Computed values

| Crystal | Symmetry | Case | Method | Remark | Result |
|---|---|---|---|---|---|
| Al1 N1 | - | Pt_Al defect, net spin 1 μB at charge +2 and 2 μB at charge +1 | HSE06 | from an extrapolated curve; such barriers missed their lab check, and real ones can be far lower | classical hole-capture energy barrier from the crossing of the configuration-coordinate curves, initial charge +1 0.00 eV |
| hydroxylated monoclinic HfO2(-111) with terminal and bridging OH densities of 2.3 and 2.3 nm⁻² respectively | - | band of the antisymmetric Hf-O stretch of O bonded to two Hf (mixed with the antisymmetric Hf-O stretch of O bonded to three Hf; one mode per cell) at the reacting site after the step O-H* + O-Hf(OH)3* → (O)2Hf(OH)2* + H2O (earlier: HfCl4 binds at O-H and loses Cl as HCl, then H2O replaces the grafted group's Cl with OH, releasing HCl (three times)), 1.3 nm² cell | PBEsol | the product may have lower forms | mean bond distance of the stretching bonds 1.918 Å |
| clean Ti(0001) | - | ordered monolayer of the amine C10H6F17N (R-NH2 → RNH2*, R = 1H,1H,2H,2H-perfluorodecyl), 3.37 molecules per nm², 1 per cell | rev-vdW-DF2 | not checked against measurements; r2SCAN+rVV10's magnetism here may be an artefact | work function Φ of the uncoated substrate 4.58 eV |
| hexagonal La2O3 | P-3m1 | Co on La's site, net spin 3 μB at charge -1 and 2 μB at charge -2, in a metastable form at charge -2 | r2SCAN | it has rearranged away from the named sites; one vibration describes it poorly; such values missed their lab check | Huang-Rhys parameter for charge state -1, from the relaxed geometry of charge state -2 37; accepting-mode phonon energy ħΩ for charge state -1, along the -1/-2 configuration coordinate 35 meV; accepting-mode phonon energy ħΩ for charge state -2, along the -1/-2 configuration coordinate 18 meV |
| SiH2Cl2/CH3-covered tetragonal WSi2(112) (Si-terminated, 4.8 CH3/nm²) | - | 1.24 nm² cell | r²SCAN+rVV10//rev-vdW-DF2 | the same calculation in rev-vdW-DF2 missed its lab check on clean surfaces | binding energy to the surface (negative if bound) -0.29 eV; shift in adsorption energy vs. the clean surface (positive if weaker) 0.10 eV |
| isolated Zr atom adsorbed at the B-type ledge of Pt(111) (triangular microfacet geometry) | - | - | transition-state theory on RPBE with PBEsol's prefactor | the same calculation in r2SCAN+rVV10 missed its lab check on barriers; the adatom is metastable, as it's lower once it enters or rearranges the surface; the program warned about an electronic state | rate constant k(25 °C) per path for descent of the step by hopping 1100 s⁻¹; rate constant k(100 °C) per path for descent of the step by hopping 81000 s⁻¹; rate constant k(250 °C) per path for descent of the step by hopping 1.1e+07 s⁻¹; rate constant k(400 °C) per path for descent of the step by hopping 1.6e+08 s⁻¹ |
| SiH3 on the CH3-modified TaSi2(10-12) slab (silicon termination, initial CH3 surface density 7.9 per nm²) | - | 1.53 nm² cell | rev-vdW-DF2 | the surface itself rearranges; the layer has a lower arrangement that the search missed | minimum adsorbate–surface Si–Ta distance 2.63 Å; shortest bond from adsorbate Si to surface Si 2.64 Å; minimum adsorbate–surface H–Ta distance 1.91 Å; longest Si–H bond in the adsorbed species 1.67 Å |
| alpha-Al2O3 | R-3c | Ca on Al's site next to Hf on Al's site, charge -1, spin 1/2, about C3 symmetry, nucleus: Al with 6 O at 1.81 to 2.01 Å, 2.9 Å from the atom with the most spin, mean of 3 alike | r²SCAN on HSE06 geometries | - | ²⁷Al quadrupolar coupling constant 4.44 MHz; spin density integrated over the atom's Voronoi cell 0.003 electrons |
| clean Re(0001) | - | ordered monolayer of the thiol C8H18S (R-SH → RS* + ½ H2, R = octyl) | BEEF-vdW on rev-vdW-DF2 geometries | this kind of calculation missed its lab check | packing density with the lowest energy per molecule among 3.81, 4.36 and 5.08 3.81 molecules/nm² |
| reaction SiH4* + F* -> SiH3* + HF* on silicon-terminated Mo3Si(110) precovered with 17.7 F/nm² | - | 1.35 nm² cell | optB88-vdW//rev-vdW-DF2 | the same calculation in rev-vdW-DF2 missed its lab check on clean surfaces' barriers; the surface itself rearranges; the layer rearranges into a higher form than its reference, and a lower one may exist; only an estimate, as no saddle converged | reverse activation barrier from the separately adsorbed products 1.25 eV |
| atomic Cl on the Ru(10-15) stepped surface | - | 1.0 Cl atoms/nm², most stable site | RPBE on rescaled rev-vdW-DF2 geometries | the same calculation in rev-vdW-DF2 missed its lab check on pure metals | ΔE_ads(Cl) referenced to HCl(g) − ½ H2(g), exothermic negative -1.60 eV |
| zinc-blende Si0.5Ge0.5 | F-43m | vanadium replacing Si, an ordered alloy, charge -1, spin 1, about Td symmetry, nucleus: Ge with 4 Si at 2.39 to 2.40 Å, 6.06 Å from the atom with the most spin, mean of 12 alike | r²SCAN on HSE06 geometries | the isotropic part lacks core polarization | isotropic hyperfine coupling A_iso of the ⁷³Ge nucleus 1.05 MHz; ⁷³Ge dipolar hyperfine constant T (A∥ = a_iso + 2T) 0.11 MHz |
| Tm-doped tetragonal (P42/nmc) Hf0.5Zr0.5O2 with Tm on 6.25% of cation sites and compensating vacancies on 1.56% of O sites | - | stress-free, one quasi-random Hf15Zr15Tm2O63 cell | r²SCAN+rVV10 | - | V/N_cation 33.33 Å³ |
| beta-Ga2O3 | - | Hg_Ga defect, charge 0, spin 1/2, on the Ga site with 6 O at a mean 2.00 Å, about C1 symmetry, nucleus: O with 2 Ga at 1.84 to 1.95 Å and 1 Hg at 2.14 Å, 2.14 Å from the atom with the most spin | HSE06 | - | ¹⁷O principal hyperfine coupling constant (smallest in magnitude) -3.26 MHz; principal component of A(¹⁷O) with the second-largest magnitude -3.77 MHz; oxygen-17 hyperfine interaction tensor eigenvalue farthest from zero -121 MHz; core correction A_1c to the ¹⁷O Fermi-contact hyperfine coupling 33.6 MHz |
| nitrogen-doped 4H-SiC (P6_3mc) with [N_Si] = 3.8×10²⁰ cm⁻³ (0.781% of that sublattice) | - | periodic array of neutral dopants, site beside 4 C (quasi-cubic), at the undoped r2SCAN lattice, third-lowest competing form, site symmetry 3m | r2SCAN | not checked against measurements | energy relative to the preferred form with site symmetry m 0.46 eV; average first-shell distance around nitrogen 1.772 Å; length of the shortest bond to nitrogen 1.695 Å; d_max(N–NN) 1.797 Å; N off-centering distance 0.04 Å; M_tot per dopant 0.79 Bohr magnetons |
| tetragonal P42/nmc Hf0.5Zr0.5O2 co-doped with Al on 6.25% of cation sites and Cl on 3.12% of anion sites | - | stress-free, one quasi-random Hf15Zr15Al2O62Cl2 cell | HSE06 | not checked against measurements; the tetragonal cell is distorted, and is tetragonal only on average | pseudocubic short-axis length 5.095 Å; b_pc (a_pc ≤ b_pc ≤ c_pc) 5.095 Å; maximum pseudocubic lattice parameter 5.266 Å |